Calculated properties

- TiRh₅Si (P4/mmm): r2SCAN ratio of absorption cross-section to particle volume for a small sphere suspended in water at wavelengths of 400 to 700 nm 7.9 μm²/μm³, ratio of absorption cross-section to particle volume for a small sphere suspended in water at wavelengths of 700 to 1350 nm 4.4 μm²/μm³
- Cs₃GaU₃S₈ (R-3m): r2SCAN+rVV10 in-plane electron effective mass m*ab 4.7 m0